Calculated properties

## Mg3Zn2Sn [P4/mmm], neutral Zn-on-Sn antisite, 54-atom cell, from the pure elements
optB88-vdW results
remark: doubtful: it includes the strain energy of another functional's geometry
formation enthalpy: 0.24 eV